Calculated properties

Sc2Zr5GeSe14 (space group P-1)
functional: DFT-r2SCAN
volume: 26.5 Å^3/atom

NbErSr2O6 (space group C2/m, #12)
functional: DFT-r2SCAN
volume: 13.9 Å^3/atom

InBiY2S6 (space group Ibca, #73)
functional: DFT-r2SCAN
volume: 25.6 Å^3/atom

ordered Ba1.5Sr1.5LuIrO6 (space group R32, #155)
functional: DFT-r2SCAN
volume: 15.2 Å^3/atom